Simulation summary

r²SCAN run on hafnium impurity at the CSL Σ9 (221)[1-10] symmetric tilt boundary in fcc copper, one segregated atom for every 0.77 nm² of boundary (remark: not checked against measurements) finished: free-surface segregation energy from a substitutional site in bulk Cu (negative if bound) (solute at its most stable site on either fracture surface) = -0.37 eV
r²SCAN run on fluorine at the coincidence-lattice interface of copper (111) with the nitrogen-terminated (0001) face of WC-type TaN, one solute per 0.66 nm² of interface, lattice-matched at 4:3 surface cells with a 30° twist, mismatch strain of -0.6% and -0.6% taken up by TaN (remark: not checked against measurements; an idealized interface, with no sites tried inside the TaN; the fracture surfaces are metastable; the host has moments that may be an artifact) finished: free-surface segregation energy from a substitutional site in bulk Cu (negative if bound) (solute on the TaN fracture surface) = -4.99 eV